When Pt4Ag in I4/m (at the lattice parameters of Pt4Cu) is calculated with MACE-MPA-0 (machine-learned potential) (remark: without LO-TO splitting), the highest Γ-point phonon frequency is 200 cm^-1. When ZnBiI in Cmcm (at the lattice parameters of ZnSbI) is calculated with HSE06+D3(BJ) (remark: without LO-TO splitting), the highest Γ-point phonon frequency is 217 cm^-1.